Simulation summary

LaMnSbO6 (P312)
functional: r2SCAN+U and HSE06
elastic stiffness C11: 272 GPa
elastic stiffness C12: 129 GPa
elastic stiffness C13: 99.3 GPa
elastic stiffness C33: 189 GPa
elastic stiffness C44: 59.8 GPa
elastic stiffness C15: 25.4 GPa

BaNd2CoS5 (I4/mcm)
functional: r2SCAN
square root of the per-axis mean-square displacement (MSD) of Ba at 298 K: 0.109 angstrom
square root of the per-axis mean-square displacement (MSD) of Nd at 298 K: 0.084 angstrom
square root of the per-axis mean-square displacement (MSD) of Co at 298 K: 0.089 angstrom
square root of the per-axis mean-square displacement (MSD) of S at 298 K: 0.101 angstrom

gillespite (BaFeSi4O10)
functional: r2SCAN+U
enthalpy of formation: -3.00 eV per atom

AgNb2F12 (P-1)
functional: r2SCAN+rVV10 and HSE06
static dielectric constant ε0: 6.3

tetragonal MgInAlTe4 (I-4, no. 82)
functional: r2SCAN and r2SCAN+rVV10
static dielectric constant ε0: 9.5

monoclinic SnN2S2 (C2/m, no. 12), p-type carriers
functional: r2SCAN+SOC
thermoelectric power (TEP) at 300 K with doping of 1e+18 per cubic centimetre: 695 μV/K
thermoelectric power (TEP) at 300 K with doping of 1e+19 per cubic centimetre: 497 μV/K
thermoelectric power (TEP) at 300 K with doping of 1e+20 per cubic centimetre: 300 μV/K
thermoelectric power (TEP) at 300 K with doping of 1e+21 per cubic centimetre: 112 μV/K

orthorhombic BaCaTi2O6 (Amm2, no. 38)
functional: r2SCAN
strongest infrared line wavenumber: 238 cm⁻¹
integrated intensity of the strongest infrared absorption band: 3871 km/mol
IR intensity summed over all modes: 14671 km/mol
highest infrared-active longitudinal optical mode frequency: 823 cm⁻¹

Ba3InS4Cl (I4/mcm)
functional: r2SCAN+rVV10
nearest-neighbour bond length d(In–S): 2.44 angstrom
nearest-neighbour bond length d(Ba–S): 3.02 angstrom
nearest-neighbour bond length d(Ba–Cl): 3.16 angstrom